DFT results

BGa2P2Sb (space group #156) was studied in RPBE, where its heat of formation equals 0.1 eV per atom.